Computed values

Task: estimate the r2SCAN on r2SCAN+rVV10 geometries result for a C atom (bonded to 3 H and Si; one of 6 alike) of intact adsorbed SiMe3(NHSiMe3) on bare hexagonal La2O3(0001) (coverage 0.83 per nm²).
Answer: atoms-in-molecules (AIM) charge on C in the ground state -0.72 e and initial-state C 1s CLS range over like atoms (max − min) 0.25 eV

Q: What does r2SCAN on r2SCAN+rVV10 geometries give for a C atom (bonded to 3 H and C; 2.1 Å above the adsorbate-free surface's top heavy atom; one of 2 alike) of intact adsorbed GaEt3 on bare monoclinic ZrO2(-111) (coverage 0.75 per nm²)?
A: The atoms-in-molecules (AIM) charge on C in the ground state is 0.01 e, the net Bader charge of the core-ionized carbon atom, core-hole charge included is -1.09 e, the increase in the adsorbate's Bader electron population with the core hole (an overestimate of the charge transfer) is 0.10 and the initial-state C 1s CLS range over like atoms (max − min) is 0.06 eV.

Q: What does r2SCAN on r2SCAN+rVV10 geometries give for a C atom (in C9H24HfN3; bonded to 3 H and N; one of 3 alike) of the adsorbed product of the step Hf(NEtMe)4 → Hf(NEtMe)3* + NEtMe* on bare α-quartz SiO2(0001), closed by siloxane bridges (coverage 0.70 per nm²) (remark: the product may have lower forms)?
A: The atoms-in-molecules (AIM) charge on C in the ground state is 0.39 e, the net Bader charge of the core-ionized carbon atom, core-hole charge included is -0.75 e, the increase in the adsorbate's Bader electron population with the core hole (an overestimate of the charge transfer) is 0.11 and the initial-state C 1s CLS range over like atoms (max − min) is 0.28 eV.

Q: What does r2SCAN on r2SCAN+rVV10 geometries give for a C atom (in C12H33N4Zr; bonded to 3 H and C; C-C 1.51 Å) of reacted Zr(NEtMe)4 (turned into C12H33N4Zr (with H from the slab, on O)) on β-Si3N4(0001) termination carrying 6.0 OH + 6.0 NH per nm² (0.67 nm⁻² coverage) (remark: the surface is metastable, as it has a lower form; other products may be lower)?
A: The atoms-in-molecules (AIM) charge on C in the ground state is 0.03 e, the net Bader charge of the core-ionized carbon atom, core-hole charge included is -1.12 e and the increase in the adsorbate's Bader electron population with the core hole (an overestimate of the charge transfer) is 0.06.

Task: estimate the r2SCAN on r2SCAN+rVV10 geometries result for a C atom (in a molecule with no bond to the surface; bonded to 2 C and F; one of 2 alike) of intact adsorbed hexafluorobutadiene on amorphous Al2O3 with a surface OH density of 7.2 nm⁻² (0.90 nm⁻² coverage) (remark: one small patch, and a learned potential made the glass; the surface is metastable, as it has a lower form).
Answer: atoms-in-molecules (AIM) charge on C in the ground state 0.90 e, net Bader charge of the core-ionized carbon atom, core-hole charge included -0.53 e, increase in the adsorbate's Bader electron population with the core hole (an overestimate of the charge transfer) 0.09 and initial-state C 1s CLS range over like atoms (max − min) 0.24 eV

Task: estimate the r2SCAN on r2SCAN+rVV10 geometries result for a C atom (bonded to 3 C) of intact adsorbed (1,5-cyclooctadiene)(ethylcyclopentadienyl)iridium on bare Ir(111) surface (0.63 nm⁻² coverage) (remark: partly dissociated, with a bond stretched by over 18%; a charge-transfer final state, so the main line may lie higher).
Answer: net Bader charge of the core-ionized carbon atom, core-hole charge included -1.19 e and increase in the adsorbate's Bader electron population with the core hole (an overestimate of the charge transfer) 0.87

Task: estimate the r2SCAN on r2SCAN+rVV10 geometries result for a C atom (bonded to H, N and 2 C; one of 2 alike) of intact adsorbed (di-sec-butylamino)silane on bare Cu(111) surface (1.14 nm⁻² coverage) (remark: the hole is probably overscreened in this small cell).
Answer: net Bader charge of the core-ionized carbon atom, core-hole charge included -0.71 e and increase in the adsorbate's Bader electron population with the core hole (an overestimate of the charge transfer) 0.53

Task: estimate the r2SCAN on r2SCAN+rVV10 geometries result for a C atom (bonded to 3 H and C) of intact adsorbed EtOH on fluorinated wurtzite ZnO(10-10), with 11.9 F per nm² (coverage 0.75 per nm²) (remark: the surface is metastable, as it has a lower form).
Answer: atoms-in-molecules (AIM) charge on C in the ground state 0.07 e, net Bader charge of the core-ionized carbon atom, core-hole charge included -1.12 e and increase in the adsorbate's Bader electron population with the core hole (an overestimate of the charge transfer) 0.10

Q: What does r2SCAN on r2SCAN+rVV10 geometries give for a C atom (in C2H5; bonded to 2 H and C, and to Si of the surface) of reacted ZnEt2 (split into C2H5Zn (on Ge and O) and C2H5 (on Si)) on (100) surface of Si0.5Ge0.5 with each dimer capped by OH at silicon and H at germanium, the groups alternating sides along the row (0.82 nm⁻² coverage) (remark: one random arrangement of the alloy; other products may be lower)?
A: The atoms-in-molecules (AIM) charge on C in the ground state is -0.66 e, the net Bader charge of the core-ionized carbon atom, core-hole charge included is -1.37 e and the increase in the adsorbate's Bader electron population with the core hole (an overestimate of the charge transfer) is 0.25.

Q: What does r²SCAN give for Ti on Si's site next to interstitial O in 4H-SiC (P63mc) (4H polytype, charge 0, on the C site with 4 Si at 1.88 to 1.90 Å and the Si site with 4 C at 1.88 to 1.89 Å)?
A: The QTAIM charge of a single C atom 1.5 Å away from the defect centre is -1.24 e, the mean QTAIM charge q(C) of 2 atoms 2.3 Å from the centre of the defect is -2.51 e, the QTAIM charge of a single Si atom 2.5 Å away from the defect centre is 2.84 e, the QTAIM charge of a single C atom 2.7 Å away from the defect centre is -2.72 e, the QTAIM charge of a single C atom 2.8 Å away from the defect centre is -2.55 e and the mean QTAIM charge q(Si) of 2 atoms 2.8 Å from the centre of the defect is 2.75 e.

Task: estimate the r2SCAN on r2SCAN+rVV10 geometries result for a C atom (bonded to H and 2 C, and to Ru of the surface; C-C 1.44 to 1.48 Å, C-surface Ru 2.17 Å; one of 2 alike) of intact adsorbed Mo(C6H6)2 on bare Ru(0001) (coverage 0.99 per nm²) (remark: partly dissociated, with a bond stretched by over 18%; at best metastable, as a reacted form is lower).
Answer: atoms-in-molecules (AIM) charge on C in the ground state -0.09 e, net Bader charge of the core-ionized carbon atom, core-hole charge included -1.14 e, increase in the adsorbate's Bader electron population with the core hole (an overestimate of the charge transfer) 0.92 and initial-state C 1s CLS range over like atoms (max − min) 0.18 eV

Q: What does r2SCAN on r2SCAN+rVV10 geometries give for a C atom (in C6H18N3Ti; bonded to 3 H and N; one of 6 alike) of reacted Ti(NMe2)4 (split into C6H18FN3Ti (with F from the slab, with no bond to the surface) and C2H6N (on Si)) on (2×1)-reconstructed Si(100) surface with each dimer atom capped by one F (0.85 nm⁻² coverage) (remark: other products may be lower)?
A: The atoms-in-molecules (AIM) charge on C in the ground state is 0.54 e, the net Bader charge of the core-ionized carbon atom, core-hole charge included is -0.70 e, the increase in the adsorbate's Bader electron population with the core hole (an overestimate of the charge transfer) is 0.11 and the initial-state C 1s CLS range over like atoms (max − min) is 0.23 eV.

Task: estimate the r2SCAN on r2SCAN+rVV10 geometries result for a C atom (bonded to 3 H and C) of intact adsorbed EtSH on bare Pd(111) surface (0.95 nm⁻² coverage).
Answer: atoms-in-molecules (AIM) charge on C in the ground state 0.03 e, net Bader charge of the core-ionized carbon atom, core-hole charge included -1.12 e and increase in the adsorbate's Bader electron population with the core hole (an overestimate of the charge transfer) 0.46